DFT results

At the r2SCAN+rVV10 level, the reaction O-H* + MoO2Cl2 → O-MoO2Cl* + HCl at a full inhibitor layer of pinacolborane (bound by HBpin + H* → BC6H12O2* + H2; 2.7 per nm²) on a-Al2O3 with an OH site density of 7.2 sites/nm² (1.11 nm² cell) (remark: not checked against measurements; from a constrained structure, not a true saddle; one patch of a glass that a learned potential made; the slab has a lower form) shows an ETS relative to the separated reactants of 0.31 eV and an activation barrier relative to the adsorbed state of 0.92 eV.
At the optB88-vdW//r2SCAN+rVV10 level, the reaction Ru(EtCp)2 → C14H17Ru* + H* (by C-H scission, on the surface's metal atoms; Ru(EtCp)2 = bis(ethylcyclopentadienyl)ruthenium) at a full inhibitor layer of aniline (bound by aniline → C6H6N* + ½ H2; 4.0 per nm²) on (0001)-oriented Ru with a (2×2) superstructure of hcp-bound O (one O per four surface Ru atoms) (1.76 nm² cell) (remark: not checked against measurements) shows an ETS relative to the separated reactants of 1.29 eV, an activation barrier relative to the adsorbed state of 2.14 eV, a ΔETS = ETS(with inhibitor) − ETS(without inhibitor), best site on each surface of 2.22 eV and a reaction energy from the separated reactants to the adsorbed products of 0.67 eV.
At the rev-vdW-DF2//r2SCAN+rVV10 level, the reaction HfCpCl3 → Hf(C5H5)Cl2* + Cl* (HfCpCl3 = trichloro(cyclopentadienyl)hafnium) at a full inhibitor layer of acetic acid (bound by AcOH → C2H3O2* + ½ H2; 6.7 per nm²) on bare Cu(111) surface (1.48 nm² cell) (remark: not checked against measurements; an unconfirmed saddle; the inhibitors move aside, over an unknown barrier) shows an ETS relative to the separated reactants of 0.78 eV, an activation barrier relative to the adsorbed state of 1.15 eV and a ΔETS = ETS(with inhibitor) − ETS(without inhibitor), best site on each surface of 1.35 eV.
According to r2SCAN+rVV10, the reaction [C4H9S]* + Hf(NMe2)4 → NMe2* + [C4H9S]Hf(NMe2)3 (Hf(NMe2)4 = tetrakis(dimethylamido)hafnium) at a full inhibitor layer of butanethiol (bound by BuSH → C4H9S* + ½ H2; 6.5 per nm²), less one molecule per cell, on bare NiAl(110) (0.92 nm² cell) (remark: not checked against measurements; a lower path may exist; a surface atom is drawn up, over an unknown barrier; an inhibitor lifts off the surface, over an unknown barrier; from a constrained structure, not a true saddle; the reference layer relaxed to a lower form) has an ETS relative to the separated reactants of 2.71 eV and an activation barrier relative to the adsorbed state of 3.56 eV.
At the optB88-vdW//r2SCAN+rVV10 level, the reaction [C4H9S]* + WCl5 → Cl* + [C4H9S]WCl4 at a full inhibitor layer of butanethiol (bound by BuSH → C4H9S* + ½ H2; 6.1 per nm²) on bare W(110) surface (1.48 nm² cell) (remark: not checked against measurements; a higher saddle may lie on the way; an inhibitor lifts off the surface, over an unknown barrier; includes a rearrangement of the surface; the top may be a constrained point on the way into the layer) shows an ETS relative to the separated reactants of 1.46 eV.
At the optB88-vdW//r2SCAN+rVV10 level, the reaction MoO2Cl2 → MoO2Cl* + Cl* at a full inhibitor layer of acetylacetone (enol) (bound by Hacac + OH* → C5H7O2* + H2O; 3.3 per nm²), less one molecule per cell, on a-HfO2 with an OH site density of 6.7 sites/nm² (1.19 nm² cell) (remark: not checked against measurements; one patch of a glass that a learned potential made; the inhibitors move aside, over an unknown barrier; the top may be a constrained point on the way into the layer; the top of the way in, as none of the reaction's own was located) shows an ETS relative to the separated reactants of -0.31 eV and a ΔETS = ETS(with inhibitor) − ETS(without inhibitor), best site on each surface of 1.20 eV.
According to optB88-vdW//r2SCAN+rVV10, the reaction Ru(tmm)(CO)3 → Ru(tmm)(CO)2* + CO* (Ru(tmm)(CO)3 = tricarbonyl(trimethylenemethane)ruthenium) at a full inhibitor layer of 2,2,6,6-tetramethyl-3,5-heptanedione (enol) (bound by Hthd → C11H19O2* + ½ H2; 1.7 per nm²) on bare TiN(100) slab (1.78 nm² cell) (remark: not checked against measurements; from a constrained structure, not a true saddle) has an ETS relative to the separated reactants of 0.39 eV, an activation barrier relative to the adsorbed state of 1.03 eV and a ΔETS = ETS(with inhibitor) − ETS(without inhibitor), best site on each surface of 0.96 eV.
According to ωB97M-V//r2SCAN+rVV10, the reaction Ru(tmm)(CO)3 → Ru(tmm)(CO)2* + CO (Ru(tmm)(CO)3 = tricarbonyl(trimethylenemethane)ruthenium) at a full inhibitor layer of (dimethylamino)trimethylsilane (bound by SiMe3(NMe2) + H* → SiC3H9* + C2H7N; 2.5 per nm²), less one molecule per cell, on low-cristobalite SiO2(101) carrying 4.9 single (non-geminal) silanols per nm² (1.63 nm² cell) (remark: not checked against measurements) has an ETS relative to the separated reactants of 0.98 eV, an activation barrier relative to the adsorbed state of 1.78 eV, a ΔETS = ETS(with inhibitor) − ETS(without inhibitor), best site on each surface of -0.04 eV, a reaction energy from the separated reactants to the adsorbed products of 0.46 eV and a ΔE_rxn (separated reactants → separated products) of 0.71 eV.
According to rev-vdW-DF2//r2SCAN+rVV10, the reaction Ru(tmm)(CO)3 → Ru(tmm)(CO)2* + CO* (Ru(tmm)(CO)3 = tricarbonyl(trimethylenemethane)ruthenium) at a full inhibitor layer of (dimethylamino)trimethylsilane (bound by SiMe3(NMe2) → SiC5H14N* + H*; 2.7 per nm²), less one molecule per cell, on bare Si-Co-Si-terminated CoSi2(111) surface (1.10 nm² cell) (remark: not checked against measurements; the top may be a constrained point on the way into the layer) has an ETS relative to the separated reactants of 0.65 eV and a ΔETS = ETS(with inhibitor) − ETS(without inhibitor), best site on each surface of 2.13 eV.
At the optB88-vdW//r2SCAN+rVV10 level, the reaction N-H* + Cu(hfac)2 → N-Cu(hfac)* + Hhfac (Cu(hfac)2 = bis(hexafluoroacetylacetonato)copper) on amorphous Si3N4, surface groups: 4.3 NH2/nm² + 4.3 NH/nm² (2.33 nm² cell) (remark: r2SCAN+rVV10 missed its lab check on barriers; an unconfirmed saddle; its edge-sharing tetrahedra may be unusually reactive; one patch of a glass that a learned potential made; the saddle may be that of another motion; the slab has a lower form) shows an ETS relative to the separated reactants of -0.72 eV.
According to r2SCAN+rVV10, the reaction [C4H9O3P]H* + MoO2Cl2 → [C4H9O3P]MoO2Cl* + HCl at a full inhibitor layer of butylphosphonic acid (bound by BuPO3H2 + OH* → PC4H10O3* + H2O; 1.4 per nm²), less one molecule per cell, on amorphous WO3 with an OH density of 4.1 nm⁻², as a model of native W oxide (1.46 nm² cell) (remark: not checked against measurements; a lower path may exist; from a constrained structure, not a true saddle; one patch of a glass that a learned potential made; the products lie above the transition state) has an ETS relative to the separated reactants of -0.30 eV.
According to HSE06-D3(BJ)//r2SCAN+rVV10, the reaction O-H* + Mo(cht)(CO)3 → O-Mo(CO)3(cht·H)* (Mo(cht)(CO)3 = tricarbonyl(cycloheptatriene)molybdenum) on hydroxylated m-ZrO2(-111) with 4.5 bridging OH/nm² (1.33 nm² cell) (remark: r2SCAN+rVV10 missed its lab check on barriers) has an ETS relative to the separated reactants of -0.42 eV and a largest on-path barrier, referenced to a local minimum along the path of 0.89 eV.
At the r2SCAN+rVV10 level, the reaction O-H* + MoO2Cl2 → O-MoO2Cl* + HCl at a full inhibitor layer of ethanol (bound by EtOH + OH* → C2H5O* + H2O; 3.4 per nm²), less one molecule per cell, on amorphous MoO3 surface bearing 4.1 OH groups per square nanometer, a model of the native oxide on Mo metal (1.46 nm² cell) (remark: not checked against measurements; from a constrained structure, not a true saddle; one patch of a glass that a learned potential made) shows an ETS relative to the separated reactants of -0.09 eV, an activation barrier relative to the adsorbed state of 0.79 eV and a ΔETS = ETS(with inhibitor) − ETS(without inhibitor), best site on each surface of -0.11 eV.
According to HSE06-D3(BJ)//r2SCAN+rVV10, the reaction MoF6 → MoF5* + F* on hydroxylated h-La2O3(0001) with 10.0 OH nm⁻² (1.20 nm² cell) (remark: r2SCAN+rVV10 missed its lab check on barriers; other bonds change too; the slab has a lower form; the surface has many forms, and lower ones may exist) has an ETS relative to the separated reactants of -2.72 eV.
According to r2SCAN+rVV10, the reaction Hf(NMe2)4 → C8H23HfN4* + H* (by C-H scission; Hf(NMe2)4 = tetrakis(dimethylamido)hafnium) at a full inhibitor layer of butanethiol (bound by BuSH → C4H9S* + ½ H2; 7.0 per nm²) on bare Rh(111) surface (0.99 nm² cell) (remark: not checked against measurements; a surface atom is drawn up, over an unknown barrier; from a constrained structure, not a true saddle; r2SCAN+rVV10's magnetism here may be an artefact) has an ETS relative to the separated reactants of 6.86 eV, an activation barrier relative to the adsorbed state of 7.39 eV and a ΔETS = ETS(with inhibitor) − ETS(without inhibitor), best site on each surface of 10.49 eV.
At the rev-vdW-DF2//r2SCAN+rVV10 level, the reaction MoF6 → MoF4* + F* + F* at a full inhibitor layer of (dimethylamino)trimethylsilane (bound by SiMe3(NMe2) → SiC5H14N* + ½ H2; 2.0 per nm²) on bare Mo(110) surface (1.54 nm² cell) (remark: not checked against measurements; other bonds change too; the inhibitors move aside, over an unknown barrier) shows an ETS relative to the separated reactants of -2.76 eV and a reaction energy from the separated reactants to the adsorbed products of -3.45 eV.
According to rev-vdW-DF2//r2SCAN+rVV10, the reaction Ru(EtCp)2 → C14H17Ru* + H* (by C-H scission, and then H2O leaves to the gas; Ru(EtCp)2 = bis(ethylcyclopentadienyl)ruthenium) at a full inhibitor layer of 3-hexyne (bound by hexyne + H* → C6H11*; 2.8 per nm²), less one molecule per cell, on Cu2O(100) with 5.6 bridging OH per nm² (a model of copper's native oxide) (1.43 nm² cell) (remark: not checked against measurements) has an ETS relative to the separated reactants of 0.61 eV, an activation barrier relative to the adsorbed state of 1.55 eV, a ΔETS = ETS(with inhibitor) − ETS(without inhibitor), best site on each surface of -0.09 eV, a reaction energy from the separated reactants to the adsorbed products of 0.45 eV and a ΔE_rxn (separated reactants → separated products) of 0.42 eV.
At the r2SCAN+rVV10 level, the reaction O-[C4H12NSi]* + Hf(NMe2)4 → O-Hf(NMe2)3* + [C4H12NSi]NMe2 (Hf(NMe2)4 = tetrakis(dimethylamido)hafnium) at a full inhibitor layer of bis(dimethylamino)dimethylsilane (bound by SiMe2(NMe2)2 + H* → SiC4H12N* + C2H7N; 2.8 per nm²) on wurtzite CoO(0001) with 5.7 bridging OH per nm² (a model of native cobalt oxide) (1.40 nm² cell) (remark: not checked against measurements; from a constrained structure, not a true saddle; other bonds change too) shows an ETS relative to the separated reactants of 3.87 eV and an activation barrier relative to the adsorbed state of 4.53 eV.
At the rev-vdW-DF2//r2SCAN+rVV10 level, the reaction [C4H9S]* + MoO2Cl2 → Cl* + [C4H9S]MoO2Cl at a full inhibitor layer of butanethiol (bound by BuSH + NH2* → C4H9S* + NH3; 3.4 per nm²), less one molecule per cell, on Si(100)-(2×1) with one Si–NH2 and one Si–H per dimer and all Si–NH2 sites along the same edge of the row (1.18 nm² cell) (remark: not checked against measurements) shows an ETS relative to the separated reactants of 0.11 eV, an activation barrier relative to the adsorbed state of 1.16 eV, a reaction energy from the separated reactants to the adsorbed products of -0.70 eV and a ΔE_rxn (separated reactants → separated products) of 0.19 eV.
According to rev-vdW-DF2//r2SCAN+rVV10, the reaction [C6H5N]H* + Ru(EtCp)2 → [C6H5N]Ru(EtCp)* + EtCpH (Ru(EtCp)2 = bis(ethylcyclopentadienyl)ruthenium) at a full inhibitor layer of aniline (bound by aniline + OH* → C6H6N* + H2O; 4.9 per nm²), less one molecule per cell, on hydroxylated wurtzite ZnO(0001), with 5.6 bridging OH per nm² (1.44 nm² cell) (remark: not checked against measurements; from a constrained structure, not a true saddle; the polar slab has an unscreened field) has an ETS relative to the separated reactants of 5.79 eV and an activation barrier relative to the adsorbed state of 6.38 eV.
According to optB88-vdW//r2SCAN+rVV10, the reaction MoF6 → MoF6* (in which the surface's Si-Ge bond parts) on Si0.5Ge0.5(100):OH,H with OH on Si and H on Ge in each dimer, alternating sides along the row (1.22 nm² cell) (remark: r2SCAN+rVV10 missed its lab check on barriers; a spin crossing wasn't calculated; its electronic state is in doubt; one random arrangement of the alloy; the path was followed in a higher electronic state) has an ETS relative to the separated reactants of -0.39 eV.
According to rev-vdW-DF2//r2SCAN+rVV10, the reaction CoCp(CO)2 → Co(CO)2* + C5H5* (CoCp(CO)2 = dicarbonyl(cyclopentadienyl)cobalt) at a full inhibitor layer of butanethiol (bound by BuSH → C4H9S* + ½ H2; 6.1 per nm²) on bare Co(0001) (1.47 nm² cell) (remark: not checked against measurements; the inhibitors move aside, over an unknown barrier; the top may be a constrained point on the way into the layer) has an ETS relative to the separated reactants of 3.82 eV and a ΔETS = ETS(with inhibitor) − ETS(without inhibitor), best site on each surface of 6.06 eV.